Simulation summary

formula  symmetry  case  functional  work function [eV]  expt.
Na2CrN2  Ibam  (100) surface  PBEsol  2.50  -
tetragonal GaPt2CoFe4  P4/mmm  (111) slab  r2SCAN  4.62  -
tetragonal Hf2Si  I4/mcm  (103) slab  r2SCAN  3.78  -
orthorhombic MnW2B4  Immm  (001) slab  r2SCAN  4.90  -
FeNi4  I4/m  (231) surface  r2SCAN  4.52  FeNi4 (Fm-3m): work function 5 eV
MgCu2-type Ni2Ce  -  (100) slab, spin-restricted  r2SCAN  3.06  -
cubic FeTe2  Pa-3  (100) slab  r2SCAN  4.56  -
tetragonal AlTi8C4  I4/m  (100) slab  r2SCAN  3.76  -
orthorhombic Ga2Fe6B  Pnnm  (010) slab  r2SCAN  4.52  -
orthorhombic Co3Fe  Immm  (011) slab  r2SCAN  4.45  -
rhombohedral NiMn3Sc2  R-3m  (10-17) slab  r2SCAN  3.59  -
tetragonal Al3Pt2Si  P4/nmm  (102) slab  r2SCAN  4.44  -